Calculated properties

CH3CH on Ru(10-11) by optB88-vdW//rev-vdW-DF2 (remark: the same calculation in rev-vdW-DF2 missed its lab check; some starts fell apart, so it may be short-lived) -> energy of formation from CH4(g) and H2(g) 0.79 eV
N on O's site in amorphous InGaZnO4 (cooled at 3 K/ps), at an O site originally bonded to Ga at 1.85 Å, Zn at 1.97 Å, Zn at 2.14 Å, In at 2.21 Å, Fermi level at the conduction band minimum, against ½N2 and ½O2 by HSE06 (relaxed in HSE06) (remark: a learned potential made the glass; not checked against measurements, and a related check on crystals missed; one site in one model; includes a lasting rearrangement of the glass) -> E_form, charge state +1 5.88 eV
CH3CHCHC on Co(0001) by rev-vdW-DF2 (remark: this method missed its lab check) -> energy of formation from CH4(g) and H2(g) 3.51 eV
Ti(CH3CH(CH3)O)3 adsorbed on Si/Ti-terminated Ti5Si3(0001) by rev-vdW-DF2 (remark: this method missed its lab check; the program warned about an electronic state) -> formation energy (reference phases: Ti(s), CH4(g), H2O(g), H2(g)) -0.45 eV
Ta((CH3)3CN)(N(CH3)2)3(NH) adsorbed on N-terminated ε-TaN(10-11) by rev-vdW-DF2 (remark: this method missed its lab check) -> formation energy (reference phases: Ta(s), CH4(g), NH3(g), H2(g)) 2.67 eV
interstitial H in non-crystalline Ga-Zn oxide of metal ratio Ga:Zn = 1:2, mean over 9 sites with 3 Zn around the hydroxyl's O, Fermi level at the conduction band minimum, against ½H2 by HSE06 (remark: a learned potential made the glass; not checked against measurements) -> E_form, charge state +1 -0.30 eV
CCHCHCCHC adsorbed on Rh(111) with an N precoverage of 4.0 nm⁻², 1.01 nm² of surface per periodic cell by r²SCAN+rVV10//rev-vdW-DF2 (remark: the same calculation in rev-vdW-DF2 missed its lab check on clean surfaces; the layer rearranges into a higher form than its reference, and a lower one may exist; the slab's lower magnetic state isn't used) -> energy of formation from CH4(g) and H2(g) 7.64 eV, E_ads − E_ads(clean surface), positive if weaker 0.93 eV
cubic TaC [Fm-3m, #225], neutral C vacancy defect by RPBE on r²SCAN geometries (remark: not checked against measurements) -> formation energy referenced to diamond 0.42 eV
OSiO* on Si-terminated NbSi2(10-12) by r²SCAN+rVV10//rev-vdW-DF2 (remark: the same calculation in rev-vdW-DF2 missed its lab check) -> formation energy E_f with respect to gaseous H2O, SiH4 and H2 -2.75 eV
Ti(NH2)CpCl3 adsorbed on N/Ti-terminated TiN(100) by rev-vdW-DF2 (remark: this method missed its lab check) -> ΔE_form, energy zero set by solid Ti and CH4, HCl, NH3 and H2 gases -2.33 eV
Ti(CH3NCH2) adsorbed on Al-terminated Al3Ti(110) by rev-vdW-DF2 (remark: this method missed its lab check) -> formation energy (reference phases: Ti(s), CH4(g), NH3(g), H2(g)) 1.36 eV
a Si vacancy near the interface of SiO2 on Si(001) (model 3), 2.0 Å into the Si from interface 2, at a site bonded to 4 Si, Fermi level at the VBM of Si, against Si by HSE06 (remark: one site in one model; the defect moves or rebonds away from this site; includes a wider rearrangement of the stack; not converged with the cell's size; not checked against measurements) -> E_form(q = 0) 2.35 eV, E_form(q = -1) 3.86 eV